According to r2SCAN meta-GGA, a Zn atom (bonded to 4 O; 3.97 Å from the defect) at an O vacancy holding one H (charge +1; as H on metal; the missing O was bonded to 4 Zn; nearest metals Zn at 1.9 Å, Zn at 1.9 Å, Zn at 2.1 Å, Zn at 2.6 Å and Zn at 3.2 Å) in a-In-Zn-O (cation ratio In:Zn = 1:5) (remark: not checked against measurements; a learned potential made the glass; without the cell's charged background, about 0.2 eV higher per unit of positive charge; with the core hole its sign may differ) has an initial-state Zn 1s core-level binding energy shift relative to the Zn average in the defect-free film of 0.03 eV and a Zn 1s binding energy shift in the initial-state approximation, relative to the same atom without the defect of 0.05 eV.
According to r2SCAN meta-GGA, a Zn atom (neighbours O at 1.86, 1.99, 2.13 and 2.20 Å; nearest metal Ga at 2.91 Å; 2.14 Å from the defect) at an O vacancy (charge +2; the missing O was bonded to 2 Ga and 1 Zn; nearest metals Zn at 2.1 Å, Ga at 2.4 Å, Zn at 2.9 Å, Ga at 2.9 Å and In at 3.1 Å) in non-crystalline InGaZnO₄ (remark: not checked against measurements; a learned potential made the glass; without the cell's charged background, about 0.2 eV higher per unit of positive charge; with the core hole its sign may differ) has an initial-state Zn 1s core-level binding energy shift relative to the Zn average in the defect-free film of 0.45 eV and a Zn 1s binding energy shift in the initial-state approximation, relative to the same atom without the defect of 0.90 eV.
According to r2SCAN meta-GGA, a Zn atom (bonded to 4 O; 3.17 Å from the defect) at an O vacancy holding two H (charge 0; as two H on metals; the missing O was bonded to 2 Ga and 1 Zn; nearest metals Zn at 1.7 Å, Ga at 2.3 Å, Ga at 2.3 Å, Zn at 3.4 Å and Ga at 3.4 Å) in a-Ga-Zn-O (cation ratio Ga:Zn = 1:2) (remark: not checked against measurements; a learned potential made the glass; with the core hole its sign may differ) has an initial-state Zn 1s core-level binding energy shift relative to the Zn average in the defect-free film of 0.20 eV and a Zn 1s binding energy shift in the initial-state approximation, relative to the same atom without the defect of 0.18 eV.
According to r2SCAN meta-GGA, a Zn atom (bonded to 5 O; 3.67 Å from the defect) at an O vacancy with one H 2.8 Å away (charge -1; as H on metal; the missing O was bonded to 2 Ga and 1 Zn; the metals nearest to the vacant site are Ga at 1.5 Å, Zn at 1.9 Å, Ga at 2.1 Å, Zn at 3.3 Å and Ga at 3.4 Å) in amorphous Ga-Zn oxide (Ga:Zn = 1:1) (remark: not checked against measurements; a learned potential made the glass; metals trap two of the electrons; without the cell's charged background, about 0.2 eV higher per unit of positive charge; with the core hole its sign may differ) has an initial-state Zn 1s core-level binding energy shift relative to the Zn average in the defect-free film of -0.10 eV and a Zn 1s binding energy shift in the initial-state approximation, relative to the same atom without the defect of -0.07 eV.
At the r2SCAN meta-GGA level, a Zn atom (bonded to 4 O; 3.73 Å from the defect) at an O vacancy (charge +2; the missing O was bonded to 1 In and 2 Ga; nearest metals Ga at 1.8 Å, In at 2.4 Å, Ga at 2.7 Å, Ga at 3.2 Å and In at 3.6 Å) in amorphous mixed oxide of indium, gallium and zinc in the atomic proportions 1:1:2 (remark: not checked against measurements; a learned potential made the glass; without the cell's charged background, about 0.2 eV higher per unit of positive charge; with the core hole its sign may differ) shows an initial-state Zn 1s core-level binding energy shift relative to the Zn average in the defect-free film of -0.51 eV and a Zn 1s binding energy shift in the initial-state approximation, relative to the same atom without the defect of -0.23 eV.